ordered Zr<sub>0.5</sub>Ti<sub>0.5</sub>C(110) surface in P4/mmm, no. 123, thickness t = 6.8 Å / LDA (remark: doubtful: it includes the strain energy of another functional's geometry) / E<sub>surf</sub> 1.9 J/m2